DFT results

ordered In0.5Al1.5NSb (Cm) / HSE / formation energy -0.32 eV per atom
Fr2AgAu5S4 (P-1) / r²SCAN / formation energy -0.57 eV per atom
Hg4Zn2SeTe5 (Cm) / r²SCAN / formation energy -0.31 eV per atom
CdHgZnTe3 (P3m1) / PET-MAD-S 1.6 (machine-learned potential) / formation energy -0.44 eV per atom
Rb2CdO2 (I4/mmm) / TM / formation energy -1.09 eV per atom
Hf2RhNi (P4/mmm) / HSE / formation energy -0.66 eV per atom
CsInSe2 (C2/c) / PET-MAD-S 1.6 (machine-learned potential) / formation energy -1.13 eV per atom
ordered SrInP0.5As0.5 (P-6m2) / PET-OMat-S (machine-learned potential) / formation energy -0.45 eV per atom
SrMg5Pd2 (Immm) / r2SCAN+D3(BJ) / formation energy -0.41 eV per atom
Ag2CaGeCl6 (R3) / HSE (remark: doubtful: it includes the strain energy of another functional's geometry) / formation energy -1.23 eV per atom
SrBi2HfO6 (R3) / MACE-MPA-0 (machine-learned potential) / formation energy -2.39 eV per atom
AuCuGa2Te2Se2 (C2) / SOGGA / formation energy -0.23 eV per atom